Computed values

Task: estimate the r2SCAN result for Zr2RhPd5 [Pbam].
Answer: imaginary part of the dielectric constant due to interband transitions at 3 eV 23 and imaginary part of the dielectric constant due to interband transitions at 5 eV 8.8

Task: estimate the r2SCAN result for Mn1 Rh6 Ru1 [P4/mmm].
Answer: G 151 GPa, modulus of elasticity in tension 379 GPa, Poisson coefficient 0.25, mass density 11.7 g cm⁻³, B 255 GPa and elastic anisotropy (universal index) 0.43

Q: What does r2SCAN give for Ba2Ga3Sn [Fmmm]?
A: The DOS at the Fermi level (SOC included) is 0.29 per eV per atom.

Q: What does r2SCAN+rVV10 give for La2InSe [Cmcm]?
A: The La 5d PDOS at E<sub>F</sub> (states/eV/La atom) is 0.80, the La 4f PDOS at E<sub>F</sub> (states/eV/La atom) is 0.10, the In 5s PDOS at E<sub>F</sub> (states/eV/In atom) is 0.014, the In 5p PDOS at E<sub>F</sub> (states/eV/In atom) is 0.46 and the Se 4p PDOS at E<sub>F</sub> (states/eV/Se atom) is 0.039.

Q: What does r2SCAN+U give for La8CuMn7O24 [Pm-3m]?
A: The ΔE<sub>f</sub> is -2.90 eV per atom.

Q: What does r2SCAN+rVV10 give for Cs2 S1 Se1 [P2<sub>1</sub>/c]?
A: The V/N is 39.4 Å³/atom.

Task: estimate the r2SCAN result for Ba2 O8 P2 Sr1 [R-3m].
Answer: elastic modulus c<sub>11</sub> 132 GPa, elastic modulus c<sub>12</sub> 65.8 GPa, elastic modulus c<sub>13</sub> 48.9 GPa, elastic modulus c<sub>33</sub> 158 GPa, elastic modulus c<sub>44</sub> 41.3 GPa and elastic modulus c<sub>14</sub> -7.9 GPa

Q: What does r2SCAN+U shifted to the HSE06 gap give for Ag3 Cl8 Co1 Na3 [R-3m]?
A: The n<sub>⊥c</sub> (λ = 589 nm) is 1.77 and the refractive index at 589 nm for light polarized along c is 1.79.

Q: What does r2SCAN give for Hf2 Ni3 Zn2 [R-3m]?
A: The density of states at the Fermi level is 0.43 per eV per atom.

Task: estimate the r2SCAN+U result for F2 I4 Rb2 U1 [C2/m].
Answer: unsigned on-site spin magnetic moment (U, w/ SOC) 1.48 μB and net spin moment with SOC 1.91 μB per formula unit

Q: What does r2SCAN give for Am1 Bi1 O3 [C2/m]?
A: The net magnetization is 0.00 μ_B/atom.

Task: estimate the r2SCAN result for Sc5CSe5 [C2/m].
Answer: density of states at the Fermi level 0.26 per eV per atom